Computed values

When Mg3GeZn3O7 [R3m, rhombohedral] is calculated with DFT (r2SCAN), the direction-averaged hole mass m_h (harmonic mean) is 2.678 m₀.

When GeOTe [P21/m, monoclinic] is calculated with hybrid DFT (HSE06), the computed bandgap is 0.00 eV.